{"compound": "CrCo4", "space_group": "I4/m, no. 87", "method": "r2SCAN", "formation energy per atom [eV per atom]": 0.2}
{"compound": "In3Ga5O12", "space_group": "Ia-3d, no. 230", "method": "HSE06+D3", "calculated minimum vertical gap between the valence and conduction bands [eV]": 3.57, "calculated electronic band gap E_g with SOC included [eV]": 3.57, "density [g cm⁻³]": 6.77, "energy relative to competing phases [meV/atom]": 52}
{"compound": "Ce7Ti4O6Se12", "space_group": "Cm, no. 8", "method": "r2SCAN", "average volume per atom [Å3/atom]": 21}
{"compound": "VNi(110) surface", "space_group": "P4/mmm, no. 123", "system": "no spin", "method": "r2SCAN", "γ_surf [J m-2]": 2.9}
{"compound": "Cd3W(H2PO3)8·4H2O", "space_group": "P1", "method": "r2SCAN+rVV10", "G-modulus [GPa]": 16, "Young's modulus [GPa]": 43}
{"compound": "LuZr2N3", "space_group": "Immm, no. 71", "system": "neutral N vacancy (V_N), N-rich", "method": "r2SCAN", "E_form [eV]": 3.9}
{"compound": "CaHfN2", "space_group": "P43212", "system": "neutral N vacancy, N-rich", "method": "r2SCAN", "E_form [eV]": 4.2}
{"compound": "SrBi2Te4", "space_group": "R-3m, no. 166", "method": "HSE06", "calculated minimum vertical gap between the valence and conduction bands [eV]": 1.12}